Q: What does PET-OMat-S (machine-learned potential) give for a neutral V_{Al} center in tetragonal NbRu₃Al₂ (P4/mmm, tetragonal) (vs. pure elements, 24 atoms/cell)?
A: The E_form is 4.12 eV.

Task: estimate the r2SCAN+rVV10 result for a neutral Co_{Sr} center in melilite Sr₂CoGe₂O₇ (vs. pure elements, 48 atoms/cell) (remark: doubtful: it includes the strain energy of another functional's geometry).
Answer: E_form 6.88 eV

Task: estimate the DFT (PBEsol) result for a neutral V_{Pt} center in trigonal Mg₃Pt₂PdGa₃ (P31m, trigonal) (vs. pure elements, 27 atoms/cell).
Answer: E_form 2.02 eV

Task: estimate the BEEF-vdW result for a neutral Mn vacancy in BaCaMn2O5 (P4/mmm) (36-atom cell, from the pure elements) (remark: not the ground state; doubtful: it includes the strain energy of another functional's geometry).
Answer: E_form 2.49 eV

Q: What does DFT (PBEsol) give for a neutral Cd vacancy (site 3 of 5) in Cd5STe4 (Cm) (30-atom cell, from the pure elements)?
A: The E_form is 2.44 eV.

Q: What does DFT (r2SCAN) give for a neutral Au_{Al} center in trigonal Zr₃Pt₂AuAl₃ (P31m, trigonal) (vs. pure elements, 54 atoms/cell)?
A: The E_form is 0.49 eV.

Q: What does r2SCAN+D3(BJ) give for a neutral V_{Sb} center (next to 1 Ga and 3 In) in monoclinic In₅GaSb₆ (P2, monoclinic) (vs. pure elements, 24 atoms/cell) (remark: doubtful: it includes the strain energy of another functional's geometry)?
A: The E_form is 2.65 eV.

Q: What does PET-MAD-S 1.6 (machine-learned potential) give for a neutral V_{Zr} center (12-fold site) in tetragonal Zr₄MoIn₃ (P4/mmm, tetragonal) (vs. pure elements, 32 atoms/cell)?
A: The E_form is 1.14 eV.

Task: estimate the SCAN result for a neutral V_{As} center (site 7 of 7) in monoclinic InAl₇As₇Sb (Cm, monoclinic) (vs. pure elements, 48 atoms/cell) (remark: doubtful: it includes the strain energy of another functional's geometry).
Answer: E_form 4.47 eV

Task: estimate the r2SCAN+rVV10 result for a neutral V_{S} center (next to 3 Be and 1 Zn) in rhombohedral Be₂Zn₃S₃Se₂ (R3m, rhombohedral) (vs. pure elements, 40 atoms/cell) (remark: doubtful: it includes the strain energy of another functional's geometry).
Answer: E_form 4.88 eV

Q: What does r2SCAN+SOC give for a neutral Ge_{Rh} center in monoclinic CaRhGe₂ (C2/m, monoclinic) (vs. pure elements, 32 atoms/cell) (remark: doubtful: it includes the strain energy of another functional's geometry)?
A: The E_form is 1.14 eV.

Task: estimate the hybrid DFT (HSE06) result for a neutral H interstitial in YScSe2 (R3m) (28-atom cell, from the pure elements) (remark: doubtful: it includes the strain energy of another functional's geometry).
Answer: E_form -0.65 eV

Task: estimate the hybrid DFT (HSE06) result for a neutral V_{O} center (5-fold site) in orthorhombic Fr₂TlTaO₄ (Imm2, orthorhombic) (vs. pure elements, 32 atoms/cell).
Answer: E_form 5.11 eV

Task: estimate the DFT (r2SCAN) result for a neutral V_{Ni} center (site 3 of 3) in orthorhombic Ni₅ZnAl₂ (Cmmm, orthorhombic) (vs. pure elements, 32 atoms/cell).
Answer: E_form 1.54 eV

Task: estimate the DFT (r2SCAN) result for a neutral V_{Sn} center (site 1 of 5) in triclinic Si₇Ge₂Sn₅ (P1, triclinic) (vs. pure elements, 42 atoms/cell) (remark: doubtful).
Answer: E_form 1.79 eV

Task: estimate the DFT (r2SCAN) result for a neutral V_{Ga} center (site 1 of 3) in monoclinic Ga₃AlN₃P (Pm, monoclinic) (vs. pure elements, 32 atoms/cell).
Answer: E_form 4.17 eV

Task: estimate the SCAN result for a neutral V_{Ge} center (site 5 of 5) in monoclinic ordered Sn₀.₂₅Ge₀.₇₅ (C2, monoclinic) (36-atom supercell, Sn-rich conditions) (remark: doubtful: it includes the strain energy of another functional's geometry).
Answer: E_form 2.08 eV

Task: estimate the DFT (PBEsol) result for a neutral V_{Tl} center in CsCl-type SmTl (32-atom supercell, Sm-rich conditions).
Answer: E_form 0.44 eV

Task: estimate the DFT (PBEsol) result for a neutral V_{C} center (site 1 of 2) in monoclinic W₄Mo₂C₃ (Cm, monoclinic) (vs. pure elements, 27 atoms/cell).
Answer: E_form 0.75 eV

Task: estimate the DFT (PBEsol) result for a neutral Ga vacancy (site 3 of 3) in InGaPAs (Pm) (24-atom cell, from the pure elements) (remark: doubtful).
Answer: E_form 3.63 eV

Task: estimate the DFT (PBEsol) result for a neutral Se-on-S antisite (site 5 of 5) in Pb5SnS5Se (Pm) (24-atom cell, from the pure elements).
Answer: E_form 0.07 eV

Task: estimate the optB88-vdW result for a neutral Ga vacancy (site 2 of 3) in InGa5Sb6 (R3) (24-atom cell, from the pure elements) (remark: doubtful: it includes the strain energy of another functional's geometry).
Answer: E_form 1.30 eV

Task: estimate the DFT (PBEsol) result for a neutral Nᵢ center in monoclinic Y₂ScZr₃N₆ (C2/m, monoclinic) (vs. pure elements, 36 atoms/cell).
Answer: E_form 2.59 eV

Q: What does r2SCAN+D4 give for a neutral V_{P} center (site 4 of 4) in triclinic Ga₃AlN₂P₂ (P1, triclinic) (vs. pure elements, 32 atoms/cell)?
A: The E_form is 2.66 eV.